r²SCAN+rVV10 run on monolayer MoTe2 with an adsorbed Ni_4 cluster, most stable structure located, not reacted with the substrate (remark: this method missed its lab check; an atom lies within the surface; rests on an intact structure that is metastable against reacting with the surface; the flat form isn't level) finished: energy per atom relative to the bulk metal = 1.11 eV, mean adsorption energy per atom relative to free atoms (positive = exothermic) = 3.74 eV, E_2 + E_2 − EN (adsorbed clusters, N the total number of atoms) = 0.68 eV